- C10H16O4 (space group P-1): r²SCAN+rVV10 distance to the next valence band 0.04 eV
- platinum titanium oxide PtTiO₄ (space group I4₁md): r2SCAN distance to the next valence band 0.41 eV
- Ca₄PS₂Cl (space group I4/mmm): r2SCAN distance to the next valence band 0.00 eV
- sodalite (Al₃Na₄Si₃O₁₂Cl): r2SCAN distance to the next valence band 0.00 eV
- Bi2SnTe4 (space group R-3m): r²SCAN+rVV10 distance to the next valence band 0.44 eV
- rubidium cerium palladium sulfide Rb₂CePd₃S₆ (space group Fmmm): r²SCAN+rVV10 distance to the next valence band 0.05 eV
- C2H9GaN2 (space group Cc): r²SCAN+rVV10 distance to the next valence band 0.48 eV
- potassium dysprosium bismuth selenide K₂DyBiSe₄ (space group P2/m): r²SCAN+rVV10 distance to the next valence band 0.26 eV
- YLaO₂Te (space group I4mm): r2SCAN distance to the next valence band 0.94 eV
- C₅H₁₆NO₅P (space group P-1): r²SCAN+rVV10 distance to the next valence band 0.01 eV
- InSb₃P₆O₂₄ (space group Pc): r2SCAN distance to the next valence band 0.00 eV
- Bi₂OSe₂ (space group Cmc2₁): r²SCAN+rVV10 distance to the next valence band 0.31 eV
- cesium radium bromide Cs₂RaBr₄ (space group I-42d): r²SCAN+rVV10 distance to the next valence band 0.00 eV
- indium aluminum oxide In₃Al₅O₁₂ (space group Ia-3d): r2SCAN distance to the next valence band 0.00 eV
- barium silver arsenide Ba₂AgAs (space group R-3m): r²SCAN+rVV10 distance to the next valence band 0.01 eV
- rubidium calcium magnesium bromide Rb₃CaMg₂Br₉ (space group P-3m1): r²SCAN+rVV10 distance to the next valence band 0.00 eV